Crystal, Symmetry, Case, Theory, Result
Pd4MnSc3, P4/mmm, -, MACE-MPA-0 (machine-learned potential), volume 17.5 A^3/atom
Zn2Mg3S2Te3, Imm2, -, PBE0, calculated VBM–CBM gap 3.09 eV
RuFe6Ge, P4/mmm, -, PET-OMat-S (machine-learned potential), bulk modulus 127 GPa
LuScGa2O6, P-3, -, DFT-HSE06, calculated VBM–CBM gap 4.53 eV
AlNi3Co4, P2/m, -, DFT-PBEsol, volume 10.7 A^3/atom
Sr4SeTe3, Cmmm, +2.4% uniaxial strain along [100], DFT-PBEsol, volume 34.8 A^3/atom
Sn2CuO3, P4mm, -0.75% uniaxial strain parallel to [110], r2SCAN+D3(BJ), "near-Fermi-level density of states (DOS, window half-width ≈ 0.4 eV) 0.235 states/eV per atom; E(ε) − E(0) 0.614 meV atom⁻¹; axial stress under uniaxial loading (tensile positive) -1.452 GPa"
Cd2Pd5Mg, I4/mmm, -, MS1, formation energy from the elements -0.44 eV/atom